Computed values

DFT (LDA) run on wurtzite AlSb, +1.5% biaxial strain in the (0001) plane finished: electron effective mass m* = 0.14 m0; vs experimental value: unstrained AlSb (F-43m): electron mass = 0.39 m_e (300 K)
RPBE run on Co10Pd5Ni in Pm finished: N(E) within ~0.4 eV of E_F = 0.949 states/eV per atom, near-E_F spin polarization = -69.05 %, largest local magnetic moment (spin contribution) = 1.845 Bohr magnetons
PET-OMAD-S+D3(BJ) (machine-learned potential) run on PdPtSe2S2, atomically thin sheet, +2.25% uniaxial strain along a shortest lattice vector, other dimensions held finished: lowest zone-center optical phonon frequency (negative if imaginary) = 95.14 cm^-1
DFT-PBE run on NbZrSi2O8 in I-4m2 (remark: doubtful) finished: N(E) within ~0.4 eV of E_F = 0.241 states/eV per atom